Q: What does r²SCAN give for the (201) surface of PtHg in P4/mmm?
A: The E_vac − E_F is 4.39 eV.